Computed values

Calculations on H$_2$InBr$_5$ [P1, no. 1] with rVV10 yield a highest phonon frequency at q = 0 for the cell used in the calculation of 2219 cm^-1.

Calculations on Hf$_3$MoGa$_2$ [P2/m, no. 10] with SevenNet-0 (machine-learned potential) (remark: doubtful: it relaxed to a cell whose proportions differ from the given one's by over 8%) yield a highest phonon frequency at q = 0 for the cell used in the calculation of 149.7 cm^-1.

With PBE0, we obtain for KSePS [Cc, no. 9] a highest phonon frequency at q = 0 for the cell used in the calculation of 564.0 cm^-1.

With HSE06, we obtain for K$_3$NaCu$_2$As$_2$ [Pm, no. 6] a highest phonon frequency at q = 0 for the cell used in the calculation of 274.6 cm^-1 and a ΔE$_{mix}$ vs. Cmcm Na$_2$CuAs and Cmcm K$_2$CuAs of 17.33 meV atom⁻¹.

Calculations on BaAsO$_3$ [Fm-3m, no. 225] with HSE06 yield a highest phonon frequency at q = 0 for the cell used in the calculation of 629.5 cm^-1.

With PBEsol, we obtain for SrSnO$_3$ [R-3, no. 148] a highest phonon frequency at q = 0 for the cell used in the calculation of 594.8 cm^-1.

Calculations on KAgZn$_3$S$_3$O [Cm, no. 8] with r²SCAN yield a highest phonon frequency at q = 0 for the cell used in the calculation of 512.6 cm^-1.

With PBEsol, we obtain for CaFeOS [P21] (-1.2% biaxial strain in the (100) plane) a highest phonon frequency at q = 0 for the cell used in the calculation of 592.4 cm^-1, a max. atomic spin moment m$_s$ of 2.741 μB, a strain energy per atom of 2.101 meV atom⁻¹ and a mean in-plane normal stress in the tension-positive convention of -1.683 GPa.